With HSE06, we obtain for monoclinic Au1 La2 Rb3 S4 (space group #10) a calculated direct gap E<sub>g</sub>^dir of 1.30 eV and a calculated fundamental gap including spin–orbit effects of 1.28 eV.
With r²SCAN, we obtain for ScNbCoAl3 (space group P63mc) an elastic shear modulus of 92 GPa and an E-modulus of 221 GPa.
With r2SCAN+rVV10, we obtain for trigonal Ge11 Hf2 O30 Pb2 (space group #162) a D<sub>calc</sub> of 7.43 g/cc, an energy relative to the most stable decomposition products of 40 meV atom⁻¹ and an atomization energy per atom of 5.34 eV/atom.
With r²SCAN, we obtain for monoclinic S1 Sc2 Se2 (space group #12) a magnetic moment per atom of 0.00 μB/atom.
With r²SCAN, we obtain for orthorhombic Cd1 Cs1 Sc1 Se3 (space group #63) a B<sub>0</sub> of 27 GPa.
With r²SCAN, we obtain for tetragonal Cr2 F13 K3 V2 (space group #139) a B<sub>0</sub> of 72 GPa.
With r2SCAN+rVV10, we obtain for trigonal K6 Mg1 O24 P6 Ta2 (space group #143) a cell volume per atom of 15.0 Å³/atom.
Calculations on Pt2GeSi (space group Pmn21) with r²SCAN (remark: +0.67 eV on another face) yield a r2SCAN adsorption energy of H relative to that of CO of -0.09 eV.